Calculated properties

With GGA-PBE, we obtain for Sr2ZrSnO6 (Fm-3m) (remark: doubtful: it includes the strain energy of another functional's geometry) a formation energy of -2.79 eV/atom.
Calculations on PtSeTe (No. 156) with LDA yield a density of states within about 0.2 eV of the Fermi level of 0.333 states/eV per atom and a mean Fermi velocity of 5.481 10⁵ m/s.